Q: What does r2SCAN meta-GGA give for Zr2Co2Pt (P4/mbm)?
A: The avg. Im ε_inter for λ from 800 to 2500 nm is 39.

Q: What does r2SCAN meta-GGA give for tetragonal NiHo4B14 (#128)?
A: The avg. Im ε_inter for λ from 800 to 2500 nm is 31.

Task: estimate the r2SCAN meta-GGA result for hexagonal VTaGe (#189).
Answer: avg. Im ε_inter for λ from 800 to 2500 nm 32

Task: estimate the r2SCAN meta-GGA result for LaRu2In2B (P4/mmm).
Answer: avg. Im ε_inter for λ from 800 to 2500 nm 28

Task: estimate the r²SCAN+rVV10 result for CaLa2ZrAs4 (P2/m).
Answer: avg. Im ε_inter for λ from 800 to 2500 nm 11

Task: estimate the r²SCAN+rVV10 result for monoclinic BiAuY4Se2 (#10).
Answer: avg. Im ε_inter for λ from 800 to 2500 nm 21

Task: estimate the r2SCAN meta-GGA result for CaCuGaGe2 (I-4m2).
Answer: avg. Im ε_inter for λ from 800 to 2500 nm 25

Task: estimate the r2SCAN meta-GGA result for Y2CuSi3 (Fmmm).
Answer: avg. Im ε_inter for λ from 800 to 2500 nm 18

Q: What does r2SCAN meta-GGA give for tetragonal InCo4Ti5 (#123)?
A: The avg. Im ε_inter for λ from 800 to 2500 nm is 27.

Task: estimate the r2SCAN meta-GGA result for monoclinic Au7Y3Ge4 (#12).
Answer: avg. Im ε_inter for λ from 800 to 2500 nm 34

Q: What does r2SCAN meta-GGA give for tetragonal AuNi (#129)?
A: The avg. Im ε_inter for λ from 800 to 2500 nm is 54.

Q: What does r2SCAN meta-GGA give for Nb7Ga3 (C2/m)?
A: The avg. Im ε_inter for λ from 800 to 2500 nm is 51.

Q: What does r2SCAN meta-GGA give for rhombohedral GaCr2V4 (#166)?
A: The avg. Im ε_inter for λ from 800 to 2500 nm is 43.

Q: What does r2SCAN meta-GGA give for orthorhombic Ga9Pt2Yb3 (#71)?
A: The avg. Im ε_inter for λ from 800 to 2500 nm is 42.

Q: What does r2SCAN meta-GGA give for monoclinic Ni2Hf3Si4 (#12)?
A: The avg. Im ε_inter for λ from 800 to 2500 nm is 35.

Q: What does r2SCAN meta-GGA give for tetragonal Mo5Sb4 (#87)?
A: The avg. Im ε_inter for λ from 800 to 2500 nm is 30.

Task: estimate the r²SCAN+rVV10 result for tetragonal Bi2RhMg2 (#141).
Answer: avg. Im ε_inter for λ from 800 to 2500 nm 41

Q: What does r2SCAN meta-GGA give for tetragonal Ni3MgLa2Sb4 (#115)?
A: The avg. Im ε_inter for λ from 800 to 2500 nm is 25.

Task: estimate the r2SCAN meta-GGA result for rhombohedral Pt4Zr3 (#148).
Answer: avg. Im ε_inter for λ from 800 to 2500 nm 43

Task: estimate the r2SCAN meta-GGA result for HfPd2Pt (I4/mmm).
Answer: avg. Im ε_inter for λ from 800 to 2500 nm 19

Q: What does r2SCAN meta-GGA give for orthorhombic ZnPd2La (#62)?
A: The avg. Im ε_inter for λ from 800 to 2500 nm is 31.

Task: estimate the r²SCAN+rVV10 result for rhombohedral Bi2HfBa (#166).
Answer: avg. Im ε_inter for λ from 800 to 2500 nm 17

Q: What does r2SCAN meta-GGA give for monoclinic Sc6Ge2Se3S (#12)?
A: The avg. Im ε_inter for λ from 800 to 2500 nm is 7.6.

Q: What does r2SCAN meta-GGA give for tetragonal Ru2NbHf (#123)?
A: The avg. Im ε_inter for λ from 800 to 2500 nm is 37.

Q: What does r2SCAN meta-GGA give for orthorhombic Pt2B (#58)?
A: The avg. Im ε_inter for λ from 800 to 2500 nm is 13.

Task: estimate the r2SCAN meta-GGA result for RhPd3Cu2 (P4/mmm).
Answer: avg. Im ε_inter for λ from 800 to 2500 nm 55

Task: estimate the r2SCAN meta-GGA result for trigonal ZnRu2Sc3 (#164).
Answer: avg. Im ε_inter for λ from 800 to 2500 nm 44

Task: estimate the r2SCAN meta-GGA result for orthorhombic Sn3Ca7O2 (#65).
Answer: avg. Im ε_inter for λ from 800 to 2500 nm 10

Q: What does r2SCAN meta-GGA give for monoclinic Ir4AgS8 (#12)?
A: The avg. Im ε_inter for λ from 800 to 2500 nm is 4.9.

Task: estimate the r2SCAN meta-GGA result for trigonal Sn2Ni4Mg3 (#164).
Answer: avg. Im ε_inter for λ from 800 to 2500 nm 19

Task: estimate the r2SCAN meta-GGA result for monoclinic NbTiHf (#12).
Answer: avg. Im ε_inter for λ from 800 to 2500 nm 56

Q: What does r²SCAN+rVV10 give for tetragonal Bi4Ag3SrBa2 (#115)?
A: The avg. Im ε_inter for λ from 800 to 2500 nm is 8.9.